Calculated properties

Within r²SCAN, Ca3ScPS3 (space group No. 123) is found to have a formation energy of -2.19 eV per atom. TiSi3 (space group No. 74) was studied in r²SCAN, where its formation energy equals -0.35 eV per atom. HfWRu (space group No. 65) was studied in r²SCAN, where its formation energy equals -0.56 eV per atom. FeAl2Ge (space group P4/nmm) (no spin) was studied in r²SCAN, where its formation energy equals -0.04 eV per atom. NaLi2MnAl3O7 (space group No. 160) was studied in r2SCAN+U, where its formation energy equals -2.79 eV per atom. Within r²SCAN, MgPdCu (space group No. 62) is found to have a formation energy of -0.34 eV per atom. BiCuSe2 (space group Pnma) was studied in r2SCAN+rVV10, where its formation energy equals -0.31 eV per atom. In experiments on BiCuSe2 (phase not stated), the formation enthalpy is -105.9 kJ/mol (298 K, EMF). Within r2SCAN+U, NaCoTaO4 (space group No. 91) is found to have a formation energy of -2.42 eV per atom. YCo(BO3)2 (space group No. 5) was studied in r2SCAN+U, where its formation energy equals -2.59 eV per atom. Within r²SCAN, Sc3MoN5 (space group No. 194) is found to have a formation energy of -1.37 eV per atom. Within r2SCAN+U+rVV10, Y2CoSnO6 (space group No. 166) is found to have a formation energy of -2.59 eV per atom. NiGeRuO5 (space group P-1) was studied in r2SCAN+U, where its formation energy equals -1.45 eV per atom. Cr3ZnB (space group No. 63) was studied in r²SCAN, where its formation energy equals -0.13 eV per atom. Sr2ThSe4 (space group No. 55) was studied in r²SCAN, where its formation energy equals -2.22 eV per atom. Within r2SCAN+rVV10, AgAu2BiO (space group No. 2) is found to have a formation energy of -0.42 eV per atom. Within r2SCAN+U, Sr4GaTi2RuO12 (space group C2/m) is found to have a formation energy of -2.93 eV per atom. Bi2PdHfSe6 (space group No. 11) was studied in r2SCAN+rVV10, where its formation energy equals -0.70 eV per atom. Within r²SCAN, CoAlB4 (space group No. 55) is found to have a formation energy of 0.00 eV per atom. InWN3 (space group No. 160) was studied in r²SCAN, where its formation energy equals -0.01 eV per atom. CrIr2Ag (space group No. 123) was studied in r²SCAN, where its formation energy equals -0.14 eV per atom. hexagonal titanium diboride was studied in r²SCAN, where its formation energy equals -1.11 eV per atom. Experiment gives TiB2 (P6/mmm) a formation enthalpy of -292.9 kJ/mol (298 K). Within r²SCAN, Pd7In5 (space group No. 12) is found to have a formation energy of -0.56 eV per atom. SrCaAgF5 (space group No. 166) was studied in r²SCAN, where its formation energy equals -3.43 eV per atom. Within r2SCAN+rVV10, rhombohedral antimony(III) selenide (space group No. 166) is found to have a formation energy of -0.27 eV per atom. Experiment gives Sb2Se3 (Pnma) a formation enthalpy of -127.7 kJ/mol, or -0.2647 eV/atom (298 K). Within r²SCAN, VMn3Pd2 (space group No. 65) is found to have a formation energy of -0.40 eV per atom. Within r2SCAN+rVV10, AuTaWTe4I (space group C2/m) (no spin) is found to have a formation energy of -0.17 eV per atom. Within GGA-PBEsol, V5Mn4C2 (space group No. 139) is found to have a formation energy of -0.35 eV per atom. cuprite dicopper oxide (spin-unpolarized) was studied in r²SCAN, where its formation energy equals -0.49 eV per atom. In the lab, Cu2O (Pn-3m) shows a formation enthalpy of -173.1 kJ/mol (298.15 K). Within r²SCAN, Mg2Ga2O3 (space group No. 6) is found to have a formation energy of -2.15 eV per atom. Within r2SCAN+rVV10, ZnRh2SiS6 (space group P21/c) is found to have a formation energy of -0.64 eV per atom. BaZnSb2Te5 (space group No. 63) was studied in HSEsol, where its formation energy equals -0.55 eV per atom. Within r²SCAN, Sc3B (space group No. 47) is found to have a formation energy of -0.25 eV per atom.